Within r2SCAN, Ge-substituted GaAs (F-43m, Ga-site dopant fraction 6.25%, dopant concentration 1.4×10²¹ cm⁻³) (periodic charge-neutral doping, pristine r2SCAN lattice constants, SOC not included) (remark: the same calculation in HSE06 missed its lab check; the band is ill-defined at some k-points; the sampled k-points may miss some valleys) is found to have an EF − EV of 1.514 eV and an energy upshift ΔE of the fundamental absorption edge of 0.672 eV.

Within a collision-limit estimate on CCSD(T)//PBE0-D3(BJ), the gas-phase reaction SiCl3(NMe2) → SiCl3 + NMe2 (remark: not checked against measurements) is found to have a log10 of the upper limit to the high-pressure-limit rate constant (s⁻¹) at 200 °C of -25.9, a log10 of the upper limit to the high-pressure-limit rate constant (s⁻¹) at 300 °C of -18.0 and a log10 of the upper limit to the high-pressure-limit rate constant (s⁻¹) at 400 °C of -12.4.

Within a mean-field microkinetic model on rev-vdW-DF2 (worse than guessing on published processes), the thermal ALD process for WSi2 with WOF4 as the first precursor and SiH3N(CH3)2 as the second reactant on Si-terminated tetragonal WSi2(112) (doses: 10 Pa for 2 s then 100 Pa for 10 s, with 5 s purges) (remark: this model missed its lab check; some by-products' volatility is assumed; saturation is unsure, as dense layers rebuild the surface; no growth of WSi2, with solid SiO2 favoured; that may be false, as this functional puts deposition too far uphill) is found to have a net growth per cycle (GPC) of Si at 300 °C of 0.00 atoms/nm², a net growth per cycle (GPC) of W at 300 °C of 0.00 atoms/nm², a net growth per cycle (GPC) of Si at 400 °C of 0.00 atoms/nm² and a net growth per cycle (GPC) of W at 400 °C of 0.00 atoms/nm².

the surface reaction IrF5_ads → IrF4_ads + F_ads on IrAl(110), Al/Ir termination was studied in r2SCAN+rVV10//rev-vdW-DF2 (remark: the same calculation in rev-vdW-DF2 missed its lab check), where its intrinsic activation energy of the surface step, from the adsorbed reactant equals 0.33 eV.

An O atom (bonded to 2 Ga and 1 Zn; 3.88 Å from the defect) at interstitial H (charge +1; as a hydroxyl; nearest metals Ga at 2.3 Å, Zn at 2.4 Å, Zn at 2.7 Å, Zn at 2.7 Å and Ga at 3.2 Å) in amorphous oxide with a metal composition of In:Ga:Zn = 1:3:2 was studied in LAK on r2SCAN geometries (remark: such values missed their lab check; a learned potential made the glass), where its NQCC C_Q for ¹⁷O equals 4.32 MHz.

Within DD-r2SCAN, a native carbon interstitial (C_{i}) in 4H-silicon carbide (N↑ − N↓ equivalent to 2 μB at q = 0 and 1 μB at q = -1, higher-lying local minimum at q = -1) (remark: the spin is unsure) is found to have a mass-weighted displacement ΔQ between charge states 0 and -1 of 0.62 amu^½ Å and a maximum atomic displacement between charge states 0 and -1 of 0.04 Å.

Within HSE06-D3(BJ)//r2SCAN+rVV10, the reaction SiH2Cl2(g) → SiH2Cl* + Cl* (dissociative adsorption; SiH2Cl goes to the Si atom and Cl to the Sb atom) at the two atoms of one dimer (bare Si and bare Sb) on hydrogen-passivated (2×1) reconstruction of the silicon (001) surface, outside the reaction site (A = 2.36 nm² per surface cell) (remark: not checked against measurements; other bonds change too; the surface rearranged as it relaxed) is found to have a reaction energy ΔE, separated reactants → product of -0.20 eV.

Gallium-site tin (Sn_{Ga}) in rhombohedral indium gallium zinc oxide (R3m) was studied in HSE06 + a hydrogenic model with r2SCAN's band mass (remark: the host's gap may be too narrow; this method missed its lab check), where its (+1/0) defect level above the top of the valence band equals 3.01 eV and its (+1/0) defect level below the bottom of the conduction band equals 0.03 eV.

the reaction Ru(C6H6)(chd)* → Ru(cyclo[CCHCHCHCHCH])(chd)* + H* on Ru(0001) precovered with 2.5 CN per nm² (1.59 nm² cell, chd: 1,3-cyclohexadiene) was studied in rev-vdW-DF2 (remark: this method puts whole depositions too far uphill), where its reaction energy at infinite separation of the adsorbed species equals -2.83 eV.

gaseous Ir(SiH3)(CO)4⁻ (doublet, anion of: tetracarbonyl(silyl)iridium) was studied in ωB97X-D3(BJ), where its lowest integrated Hirshfeld spin density on a single carbonyl ligand equals 0.04 and its maximum Hirshfeld spin on an individual carbonyl ligand equals 0.62.

single Pd atom on freestanding monolayer h-BN with a tetravacancy (one N and its three nearest neighbours missing) was studied in RPBE on r2SCAN+rVV10 geometries (remark: the same calculation in r2SCAN+rVV10 missed its lab check), where its E_ads at the most favorable site, referenced to the isolated atom, positive for binding equals 3.76 eV and its relative energy of the deepest site (zero: adatom on pristine sheet) equals -3.28 eV.

SiPh(OMe)3 adsorbed on amorphous SiO2 with 4.1 OH per nm² (molecularly adsorbed at 0.69 per nm²) was studied in ωB97M-V//r2SCAN+rVV10 (remark: the same calculation in r2SCAN+rVV10 missed its lab check; one small patch, and a learned potential made the glass; the surface is metastable, as it has a lower form), where its adsorption energy (negative if bound) equals -1.53 eV.

Within r2SCAN+rVV10, the reaction SiH2Cl2(g) → SiH2Cl* + Cl* (dissociative adsorption) at the two atoms of one dimer (bare Si and bare Si) on Si(001) 2×1 surface, H-terminated away from the reaction site, with one P atom immediately beneath the site (A = 2.36 nm² per surface cell) is found to have a TS distance between the two Si atoms that become bonded of 2.74 Å, a TS distance between the Cl and Si atoms that become bonded of 4.36 Å, a d(Si–Cl) at the TS (bond cleaved) of 2.09 Å and a lower bound on the TS imaginary frequency of 44 cm^-1.

Within rev-vdW-DF2//r2SCAN+rVV10, (cyclopentadienyl)trimethoxohafnium adsorbed on bare TiN(100) slab (A = 1.16 nm² per cell) (remark: not checked against measurements; crowded by its periodic images) is found to have a molecular ΔE_ads (negative for binding) of -2.88 eV.

Bis(acetylacetonato)dioxomolybdenum adsorbed on hydroxylated monoclinic ZrO2(-111), with 4.5 bridging OH per nm² (1.33 nm² cell) was studied in rev-vdW-DF2//r2SCAN+rVV10 (remark: not checked against measurements; includes a rearrangement of the surface), where its molecular ΔE_ads (negative for binding) equals -1.69 eV.

SiCl4 adsorbed on hydroxylated α-Al2O3(0001), with 15.3 bridging OH per nm² (coverage 0.73 per nm², intact) was studied in HSE06-D3//r2SCAN+rVV10 (remark: not checked against measurements), where its adsorption energy (negative if bound) equals -0.58 eV.

Within rev-vdW-DF2, c-CH2CH2CH2CH2CH2CH2/Co(0001) is found to have an intra-adsorbate C–C bond length of 1.53 Å.

Within rev-vdW-DF2, Cu in place of one Ni atom 3.4 Å below the ferromagnetic Ni(100) surface (remark: this method missed its lab check on pure metals) is found to have a substitution energy ΔE_sub (Cu source: solid Cu, Ni sink: bulk ferromagnetic Ni) of 0.17 eV and a segregation energy relative to the equivalent site 5.2 Å below the surface (negative if this site is favored) of 0.03 eV.

gaseous P(SH)⁻ (doublet, anion of: (sulfanyl)phosphorus) was studied in ωB97X-D3(BJ), where its mode 1 harmonic frequency (3 modes sorted low to high) equals 473 cm^-1, its mode 2 harmonic frequency (3 modes sorted low to high) equals 821 cm^-1 and its mode 3 harmonic frequency (3 modes sorted low to high) equals 2565 cm^-1.

Within optB88-vdW//rev-vdW-DF2, the cubic cobalt monosilicide(310) surface (P2_13) (outer planes as cut: Co/Si/Co/Co at depths of 0.0/0.3/0.4/0.5 Å) (remark: not checked against measurements) is found to have a vacuum work function of 4.69 eV. As measured, CoSi (P213) has a work function of 4.87 eV (polycrystal).

Within LAK + Landauer transport, F at the Σ9 (114)[1-10] symmetric tilt grain boundary in bcc Mo (interstitial, 1.19 solute atoms per nm²) (remark: the same calculation in r2SCAN missed its lab check on pure metals' clean boundaries) is found to have an additional specific resistance due to the solute of 0.064 fΩ m², a specific resistance (resistance × area) of 1.02 fΩ m², an average probability of electron reflection of 54.7 % and an area-normalized Landauer conductance of 0.5365 ×10¹⁵ S/m².

cubic zirconium monoarsenide (Fm-3m) (structure optimized with r2SCAN) was studied in r2SCAN+SOC + Boltzmann transport with a constant relaxation time (remark: the same calculation in r2SCAN missed its lab check on Hall coefficients for a constant mean free path; the lattice has imaginary phonons at 295 K in one or more functionals), where its low-field Hall coefficient R0 at T = 295 K equals -2.19 ×10⁻¹⁰ m³/C.

Within PBEsol on rescaled r2SCAN geometries, a free-standing [010] NW (diameter 0.95 nm) of orthorhombic titanium disilicide (Fddd) (crystal axes a, b, c in increasing length, each repeating unit containing 42 atoms as Ti14Si28) (remark: this method missed its lab check on elements' work functions; partly reconstructed from the ideal cut) is found to have a work function Φ of 3.94 eV.

Within ωB97M-V//r2SCAN+rVV10, the reaction Al(acac)* + 2 F* → AlF2(acac)(g) at the added Al atom (originally bonded to 5 F) on α-AlF3(01-12) with one added AlF3 unit (1.92 nm² cell) (remark: not checked against measurements; a state may be metastable) is found to have a desorption energy (E_des) of the etch product of 3.03 eV.

The reaction Ga* + 3 Hacac(g) → Ga vacancy holding 3 H + Ga(acac)3(g) at a top Ga atom (originally bonded to 3 O) on bare β-Ga2O3(010) (1.37 nm² cell) was studied in rev-vdW-DF2//r2SCAN+rVV10 (remark: r2SCAN+rVV10 missed its lab check on which materials etch; the surface is metastable, as it has a lower form), where its overall energy of reaction per atom etched equals -3.51 eV.

Sr3Ti2O7 (Ruddlesden-Popper) ((001) film clamped to the lattice of SrMoO3, space group Fmm2, the ideal Ruddlesden-Popper cell's axes a ≤ b) was studied in PBEsol on r2SCAN+rVV10 geometries (remark: not checked against measurements; functionals give different space groups), where its average Born effective charge of O along the a axis equals -2.93 e, its avg. O Born effective charge (BEC, bb component) equals -2.93 e and its mean O Born charge Z* parallel to the c axis equals -2.85 e.

Within PBE0-D3(BJ)//ωB97X-D3(BJ), gaseous GaMe3 (name: trimethylgallium (TMGa)) (remark: not checked against measurements) is found to have an IP_ad of 8.44 eV.

Within r2SCAN on r2SCAN+rVV10 geometries, a surface Mg atom (bonded to 5 O, and to N of the adsorbate; 0.3 Å above the adsorbate-free surface's top heavy atom) beside the adsorbed product of the step SiMe3(NMe2) → SiMe3* + NMe2* on bare MgO(100) (coverage 0.71 per nm²) (remark: the product may have lower forms) is found to have a ground-state q_Bader(Mg) of 1.67 e and a final-state Bader charge of Mg, including the core-hole charge of 2.25 e.

An O atom (bonded to 2 In and 1 Ga; 2.61 Å from the defect) at an O vacancy holding one H (charge +1; as H on metal; the missing O was bonded to 3 In and 1 Ga; nearest metals In at 2.0 Å, In at 2.2 Å, In at 2.3 Å, Ga at 2.8 Å and Zn at 3.2 Å) in amorphous oxide with a metal composition of In:Ga:Zn = 3:1:2 was studied in r2SCAN (remark: not checked against measurements; a learned potential made the glass; without the cell's charged background, about 0.2 eV higher per unit of positive charge; with the core hole its sign may differ), where its initial-state contribution to the O 1s binding energy shift from the average over O atoms in the defect-free film equals 0.09 eV and its O 1s binding energy shift in the initial-state approximation, relative to the same atom without the defect equals 0.12 eV.

Within detailed balance with unit sticking on optB88-vdW//rev-vdW-DF2, NO on Cu(111) (remark: the same calculation in rev-vdW-DF2 missed its lab check on binding energies) is found to have a common logarithm of the desorption rate coefficient k_des in s⁻¹ at 200 °C of 4.0, a common logarithm of the desorption rate coefficient k_des in s⁻¹ at 300 °C of 6.1 and a common logarithm of the desorption rate coefficient k_des in s⁻¹ at 400 °C of 7.6.

Within HISS + transition-state theory with a kT/h prefactor, an N vacancy near the interface of Al2SiO5 on GaN(0001) (1.5 Å into the GaN from interface 1, the Ga face, (0001), of GaN against Al2SiO5, total charge +1, reaction: the N vacancy + H2 → 2 H on its cations) (remark: one path at one site in one model; not checked against measurements) is found to have a base-10 logarithm of the zero-point-corrected forward rate in s⁻¹ at 125 °C of 9.3, a base-10 logarithm of the zero-point-corrected forward rate in s⁻¹ at 400 °C of 11.0, a log10 kr (s⁻¹, ZPE-corrected, T = 125 °C) of -10.2 and a log10 kr (s⁻¹, ZPE-corrected, T = 400 °C) of -0.5.

gaseous AlCl(NMe3) (name: chloro(trimethylamine)aluminium) was studied in binary-encounter-Bethe (BEB) theory on Hartree-Fock orbitals with an ωB97M-V threshold (remark: not checked against measurements), where its maximum total electron ionization cross section σ_max equals 16.9 Å² and its E(σ_max) for electron-impact ionization equals 68 eV.